Calculated properties

r2SCAN run on Zr3PdPt2Zn2Al in Amm2 finished: Bader partial charge averaged over Zr sites = 1.73 e, Bader partial charge averaged over Pd sites = -1.83 e, Bader partial charge averaged over Pt sites = -2.32 e, Bader partial charge averaged over Zn sites = -0.10 e, Bader partial charge averaged over Al sites = 1.48 e